Simulation summary

Calculations on orthorhombic RuFeIr4 (space group Pmmm, no. 47) with HSE06 hybrid DFT yield a magnetic moment of 0.46 Bohr magnetons per atom.

Calculations on a two-dimensional crystal of monoclinic Hf2Ti2VSe10 (space group C2/m, no. 12) (2 layers) with rVV10 yield a magnetic moment of 0.09 Bohr magnetons per atom.

Calculations on a thin (11-20)-oriented layer of LiCrSe2 (about 7 Å thick ({110} on the underlying cubic axes), with K for the outermost Li) with r2SCAN meta-GGA yield a magnetic moment of 0.75 Bohr magnetons per atom.

Calculations on Ni8N (space group Fm-3m) with HISS yield a magnetic moment of 0.60 Bohr magnetons per atom.

With DFT-LDA, we obtain for a thin (0001)-oriented layer of VSn2 (about 7 Å thick) a magnetic moment of 0.54 Bohr magnetons per atom.

Calculations on a (0001) film of TiCo3 (about 8 Å thick, with Ta for the outermost Ti) with DFT-LDA yield a magnetic moment of 0.64 Bohr magnetons per atom.

With r2SCAN meta-GGA, we obtain for the (101) surface of tetragonal praseodymium oxytelluride (space group I4/mmm, no. 139) (3.8 Å film) a magnetic moment of 0.80 Bohr magnetons per atom.

Calculations on tetragonal Ni8Al (space group I4/mmm, no. 139) with DFT-LDA yield a magnetic moment of 0.23 Bohr magnetons per atom.

Calculations on Fe2Pd8Au (space group C2/m) with HSE12 yield a magnetic moment of 0.86 Bohr magnetons per atom.

With r2SCAN meta-GGA, we obtain for the (111) surface of L12-ordered CoPt3 (11.1 Å film) (remark: doubtful) a magnetic moment of 0.77 Bohr magnetons per atom.

Calculations on orthorhombic V2FePt3 (space group Cmmm, no. 65) with r2SCAN+rVV10 (remark: not the ground state) yield a magnetic moment of 0.48 Bohr magnetons per atom.

With r2SCAN+D3(BJ), we obtain for orthorhombic vanadium(III) oxide chloride (space group Pmmn, no. 59) a magnetic moment of 0.67 Bohr magnetons per atom.

Calculations on the (100) surface of tetragonal LaCo2SiP (space group I4mm, no. 107) (7.9 Å film) with r2SCAN meta-GGA yield a magnetic moment of 0.04 Bohr magnetons per atom.

Calculations on the (11-20) surface of rhombohedral VTlF2 (space group R-3m, no. 166) (6.5 Å film) with HSE06 hybrid DFT yield a magnetic moment of 0.75 Bohr magnetons per atom.

Calculations on the (110) surface of FeCo2Pt3Ni2 (space group P4mm) (9.4 Å film) with r2SCAN+rVV10 yield a magnetic moment of 1.25 Bohr magnetons per atom.

With r2SCAN meta-GGA, we obtain for the (10-10) surface of hexagonal TiCrAs (space group P-62m, no. 189) (17.0 Å film) (remark: doubtful) a magnetic moment of 0.60 Bohr magnetons per atom.

Calculations on Cr3Fe (space group R-3m) with OFR2 yield a magnetic moment of 0.49 Bohr magnetons per atom.

Calculations on the (311) surface of awaruite (Ni3Fe) (6.3 Å film) with HSE06 hybrid DFT (remark: doubtful: the run may have ended in a false, metastable or unconverged electronic or spin state) yield a magnetic moment of 1.46 Bohr magnetons per atom.

With r2SCAN+rVV10, we obtain for rhombohedral CoAg2Al2 (space group R3m, no. 160) a magnetic moment of 0.32 Bohr magnetons per atom.

Calculations on the (11-20) surface of rhombohedral Co2PdNi4 (space group R-3m, no. 166) (5.0 Å film) with r2SCAN+rVV10 yield a magnetic moment of 1.08 Bohr magnetons per atom.

With SOGGA, we obtain for the (100) surface of tetragonal Co4Ni5 (space group I4/mmm, no. 139) (3.7 Å film) a magnetic moment of 1.25 Bohr magnetons per atom.

With GGA-PBEsol, we obtain for the (10-11) surface of trigonal CoPt2O6 (space group P-31m, no. 162) (12.0 Å film) a magnetic moment of 0.34 Bohr magnetons per atom.

Calculations on rhombohedral MoCo3Ge4 (space group R3, no. 146) with GGA-PBEsol yield a magnetic moment of 0.05 Bohr magnetons per atom.

Calculations on the (100) surface of WFePt2 (space group I4/mmm) (3.8 Å film) with GGA-PBEsol yield a magnetic moment of 0.67 Bohr magnetons per atom.